| Crystal | Case | Theory | Remark | Zero-point energy (ZPE) contribution to the transition state energy, referenced to the isolated molecule and the empty glass [eV] |
|---|---|---|---|---|
| a-SiCN:H with 39 at.% H (modeled as Si36N22C28H54) | reaction Si-C + HCl → Si-Cl + H-C of one molecule with one Si-C bond, at one 1.85 Å bond picked as typical, with the attacked Si bonded to 1 H, 1 N and 2 C, and the leaving C to 1 H and 3 Si at angles of 106°, 110° and 116° to the bond | r2SCAN+rVV10 | the glass is a bond-switching model; the highest of 2 saddles; rough, as the saddle's unstable mode wasn't resolved | 0.06 |